## magnesium aluminate spinel
r²SCAN results
lattice thermal conductivity in r2SCAN at 300 K in the best direction: 35.72 W/(m K)

## YTiNbO$_6$ in P2$_1$/c
r²SCAN results
lattice thermal conductivity in r2SCAN at 300 K in the best direction: 6.00 W/(m K)

## MgGa$_2$SiN$_4$ in I$\bar{4}$2m
r²SCAN results
lattice thermal conductivity in r2SCAN at 300 K in the best direction: 88.99 W/(m K)

## Y2ZrO5 in Pnma
r²SCAN results
lattice thermal conductivity in r2SCAN at 300 K in the best direction: 7.64 W/(m K)

## Sr2CaAlO4F in Fmmm
r²SCAN results
lattice thermal conductivity in r2SCAN at 300 K in the best direction: 2.42 W/(m K)

## BaZr4(AsO4)6 in R-3, temperature: 300
r²SCAN results
lattice thermal conductivity in r2SCAN at 300 K in the best direction: 0.994 W/(m K)
mean lattice thermal conductivity with one isotope of each element at 300 K by the Boltzmann equation in r2SCAN: 0.91 W/(m K)
share of the heat-carrying phonons' scattering that is by four-phonon collisions at 300 K by the Boltzmann equation in r2SCAN: 32.7 %
free path beyond which half of the heat is carried at 300 K by the Boltzmann equation in r2SCAN: 1.2 nm
lattice thermal conductivity along a at 300 K by the Boltzmann equation in r2SCAN: 0.86 W/(m K)
lattice thermal conductivity along b at 300 K by the Boltzmann equation in r2SCAN: 0.86 W/(m K)

## GaAlN$_2$ in Pna2$_1$, temperature: 300
r²SCAN results
lattice thermal conductivity in r2SCAN at 300 K in the best direction: 111.90 W/(m K)
mean lattice thermal conductivity with one isotope of each element at 300 K by the Boltzmann equation in r2SCAN: 115.03 W/(m K)
share of the heat-carrying phonons' scattering that is by four-phonon collisions at 300 K by the Boltzmann equation in r2SCAN: 2.0 %
free path beyond which half of the heat is carried at 300 K by the Boltzmann equation in r2SCAN: 883.7 nm
lattice thermal conductivity along a at 300 K by the Boltzmann equation in r2SCAN: 107.70 W/(m K)
lattice thermal conductivity along b at 300 K by the Boltzmann equation in r2SCAN: 111.90 W/(m K)

## SrLu$_2$O$_4$ (strontium lutetium oxide) in Cmcm
r²SCAN results
lattice thermal conductivity in r2SCAN at 300 K in the best direction: 12.42 W/(m K)

## La3AlTe6 in Cmc21
r²SCAN results
lattice thermal conductivity in r2SCAN at 300 K in the best direction: 1.50 W/(m K)